When a neutral missing oxygen atom (Va_O) (site 3 of 5) in Cd2VAsO7 (#8) (33-atom cell) is calculated with LDA, the mean outward shift of the defect site's first shell of neighbours is -0.139 Å and the largest shift of a host atom is 0.592 Å.